Calculations on the Σ19 (331)[1-10] symmetric tilt grain boundary in fcc Ir (pulled along its normal at 0 K with the lateral lattice held, 28-site bicrystal 2.7 Å across at its narrowest with boundaries 13 Å apart, 450 eV cutoff, strain counted from the clean bicrystal's length, tension positive) with PBEsol yield a σn at ε = 0% of 0.7 GPa, a σn at ε = 3% of 16.0 GPa, a σn at ε = 6% of 27.5 GPa, a σn at ε = 9% of 34.1 GPa, a σn at ε = 12% of 36.1 GPa and a σn at ε = 15% of 38.7 GPa.
With PBEsol, we obtain for the Σ = 5 (210) symmetric tilt boundary about [001] in fcc copper decorated with substitutional manganese (one Mn atom per 0.14 nm² of boundary, pulled along its normal at 0 K with the lateral lattice held, 30-site bicrystal 3.6 Å across at its narrowest with boundaries 12 Å apart, strain counted from the clean bicrystal's length, tension positive) a σn at ε = 0% of -2.9 GPa, a σn at ε = 3% of 2.8 GPa, a σn at ε = 6% of 7.7 GPa, a σn at ε = 9% of 11.8 GPa, a σn at ε = 12% of 15.1 GPa and a σn at ε = 15% of 17.7 GPa.
Calculations on a perfect crystal of fluorite NiSi2 (pulled normal to (113) at 0 K with the lateral lattice held and no shear, in its smallest cell, which allows no slip, tension positive) with PBEsol yield a σn at ε = 30% of 20.7 GPa.